Calculated properties

crystal	symmetry	case	method	result
InGaAlAs3	P3m1	(11-20)-oriented surface, 6.1-Å-thick slab	HSE06@PBE	valence band maximum below the vacuum level 5.47 eV
DyNbO4	P2/c	-	DFT (PBEsol)	total magnetic moment per atom 0.83 Bohr magnetons per atom